Relaxed structures from a DFT study of Ge on La's site next to a vacancy of O in La2O3 (P-3m1); on the O site with 4 La at a mean 2.39 Å

They can include metastable forms, forms that only their symmetry keeps from distorting, and reference structures, such as a clean host or a free molecule. Many lattices were held, and may come from another functional. Learned potentials proposed many of the starting structures, and made any amorphous part.

A supercell with the defect (1 Ge, 47 La and 71 O atoms, net moment 1 μB), relaxed in HSE06:
119
Lattice="0 13.6321 0 11.8057 -6.816 0 0 -6.816 -12.254" pbc="T T T"
O 4.279 -6.991 -12.231
O 9.879 -3.428 -12.239
O 1.978 -2.956 -12.243
O 11.486 -0.193 -12.171
O 7.881 -0.007 -12.207
La 11.796 -11.36 -10.766
La 9.874 -7.967 -10.761
La 3.927 -4.528 -10.781
La 7.879 2.224 -10.752
La 1.93 5.755 -10.817
La 5.902 -7.968 -10.738
La 7.9 -4.604 -10.714
La 11.779 -4.508 -10.729
La 1.954 -1.096 -10.716
La 5.909 -1.117 -10.75
La 9.823 -1.145 -10.732
La 3.951 2.334 -10.734
O 7.92 -9.14 -10.173
O 7.811 -2.358 -10.154
O 1.977 1.239 -10.157
O 11.799 -9.091 -10.056
O 9.852 -5.699 -10.088
O 1.965 -5.609 -10.115
O 5.902 -5.647 -10.07
O 3.957 -2.259 -10.074
O 5.876 1.138 -10.122
O 0.024 4.539 -10.055
O 3.883 4.557 -10.089
O 9.843 1.159 -10.046
O 9.784 -7.983 -8.378
O 5.976 -1.151 -8.388
O 1.949 5.795 -8.401
O 11.793 -11.364 -8.278
O 5.93 -7.952 -8.294
O 7.873 -4.569 -8.285
O 3.944 -4.543 -8.282
O 9.792 -1.135 -8.255
O 3.928 2.288 -8.254
O 7.871 2.265 -8.32
O 1.971 -1.067 -8.226
O 0.006 2.269 -8.244
La 7.863 -2.314 -7.654
La 3.982 -2.241 -7.658
La 5.912 1.094 -7.665
La 7.873 4.519 -7.675
La 0.043 4.596 -7.657
La 3.87 4.619 -7.689
La 1.963 8.003 -7.665
La 11.772 -9.063 -7.645
La 5.895 -5.685 -7.647
La 9.843 -5.737 -7.629
La 9.834 1.148 -7.637
La 1.968 1.182 -7.624
O 2.004 3.766 -6.255
O 11.5 -6.975 -6.205
O 4.27 -0.112 -6.218
O 7.89 -6.838 -6.085
O 9.848 -3.454 -6.067
O 5.902 -3.351 -6.124
O 1.971 -3.341 -6.11
O 5.869 3.354 -6.07
O 9.804 3.424 -6.119
O 0.012 6.785 -6.095
O 3.94 6.752 -6.099
O 7.781 0.053 -6.049
O 1.976 1.159 -5.049
La 3.977 2.304 -4.828
La 11.778 -4.552 -4.684
La 1.943 -1.131 -4.697
La 9.801 -7.967 -4.629
La 7.903 -4.558 -4.586
La 3.935 -4.48 -4.59
La 9.874 -1.156 -4.581
La 5.916 -1.11 -4.616
La 7.825 2.245 -4.565
La 11.799 2.3 -4.598
La 1.975 5.701 -4.632
La 5.869 5.671 -4.575
O 9.84 1.13 -3.95
O 1.977 8.022 -3.979
O 5.892 7.97 -3.956
O 9.879 -5.667 -3.91
O 7.918 -2.294 -3.947
O 3.871 -2.204 -3.919
O 0.016 4.47 -3.921
O 7.809 4.512 -3.934
O 0.032 11.39 -3.936
O 5.761 1.216 -3.805
O 3.929 4.415 -3.84
O 1.884 -0.65 -2.252
O 5.969 -1.18 -2.21
O 0.365 1.978 -2.243
O 9.777 5.647 -2.203
O 1.947 5.781 -2.242
O 0.001 9.129 -2.177
O 3.936 9.152 -2.168
O 7.908 -4.566 -2.137
O 9.881 -1.156 -2.145
O 7.884 2.254 -2.133
O 5.898 5.715 -2.146
Ge 1.993 1.159 -1.655
La 9.928 -5.733 -1.509
La 7.906 -2.295 -1.539
La 3.927 -2.156 -1.514
La 9.877 1.136 -1.517
La 0.102 4.5 -1.514
La 7.849 4.534 -1.536
La 11.801 4.631 -1.519
La 1.965 8.01 -1.543
La 5.895 7.996 -1.522
La 5.954 1.045 -1.426
La 3.867 4.667 -1.441
O 5.608 3.262 -0.203
O 10.04 -3.515 -0.093
O 3.919 6.782 -0.089
O 1.957 10.463 -0.139
O 7.827 0.031 -0.04
O -0.001 6.822 -0.002
O 5.861 10.222 -0.006
